Task: estimate the HSE06 result for Pb$_{4}$Ir$_{3}$CoNb$_{4}$ (space group P$\bar{4}$3m).
Answer: compression modulus 174 GPa

Task: estimate the HSE06 result for the Zn$_{3}$Ni$_{2}$Pd$_{2}$(10$\bar{1}$1) surface (space group R$\bar{3}$m) (film 3.5 angstroms in thickness).
Answer: WF 4.1 eV

Q: What does PBEsol give for the Ra$_{2}$AsI(11$\bar{2}$0) surface (space group R$\bar{3}$m) (film 9.8 angstroms in thickness)?
A: The γ$_{surf}$ is 0.5 J/m2.

Task: estimate the r2SCAN result for the (11-20) surface of Al2C (space group P63/mmc) (9.3 Å film).
Answer: γ$_{surf}$ 1.7 J/m2

Q: What does PBEsol give for a neutral molybdenum vacancy defect ($\mathrm{Vac_{Mo}}$) (next to 4 Mo and 4 Ta) in Mo$_{3}$Ta$_{2}$ (space group R$\bar{3}$m) (35 atoms/cell)?
A: The electronic density of states near the Fermi level (within about 0.4 eV) is 0.629 states/eV per atom.

Task: estimate the PBEsol result for Pt$_{8}$Ti (space group I4/mmm).
Answer: electronic density of states near the Fermi level (within about 0.4 eV) 0.835 states/eV per atom

Q: What does PBEsol give for the (101) surface of Nb5Al3 (space group I4/mcm) (4.5 Å film)?
A: The WF is 4.1 eV.

Task: estimate the MEAM (force field) result for CuNi (space group Pnma).
Answer: mean atomic volume 11 Å3/atom

Q: What does r2SCAN give for a neutral gold vacancy defect ($\mathrm{Vac_{Au}}$) in Sn$_{3}$In$_{5}$Au$_{4}$ (space group Fmm2) (24 atoms/cell)?
A: The average nearest-neighbor outward relaxation at the defect site is -0.146 Å and the maximum atomic displacement in the host lattice is 0.186 Å.

Task: estimate the TM result for a neutral selenium vacancy defect ($\mathrm{Vac_{Se}}$) (site 1 of 3) in Nb$_{2}$PdSe$_{6}$ (space group C2/m) (45 atoms/cell).
Answer: electronic density of states near the Fermi level (within about 0.4 eV) 0.291 states/eV per atom

Task: estimate the LDA result for the (110) surface of Y2RhPd (space group Fm-3m) (9.7 Å film).
Answer: WF 3.6 eV

Task: estimate the HISS+SOC result for the α-sodium monouranate(100) surface (film 8.5 angstroms in thickness).
Answer: computed minimum direct band gap 4.273 eV

Q: What does PBEsol give for iron incorporated on the aluminum sublattice ($\mathrm{Fe_{Al}}$) in orthorhombic perovskite scandium orthoaluminate (1-in-8 replacement)?
A: The net magnetic moment of the simulation cell (spin only) is 5 μB and the largest local magnetic moment (spin contribution) is 3.854 μB.

Q: What does MACE-MPA-0 (machine-learned potential) give for NbTlNa$_{2}$O$_{4}$ (space group I$\bar{4}$2m) (remark: doubtful: it relaxed to a cell whose proportions differ from the given one's by over 8%)?
A: The compression modulus is 27 GPa.

Task: estimate the r2SCAN+rVV10 result for a neutral mercury vacancy defect ($\mathrm{Vac_{Hg}}$) in HgNiF$_{6}$ (space group R$\bar{3}$) (32 atoms/cell).
Answer: net magnetic moment of the simulation cell (spin only) 2 μB and largest local magnetic moment (spin contribution) 0.204 μB

Task: estimate the HSE06 result for a neutral germanium vacancy defect ($\mathrm{Vac_{Ge}}$) in Zr$_{3}$Ge$_{2}$SiN$_{8}$ (space group Imm2) (28-atom supercell, referenced to the pure elements) (remark: doubtful: it includes the strain energy of another functional's geometry).
Answer: formation enthalpy 2.9 eV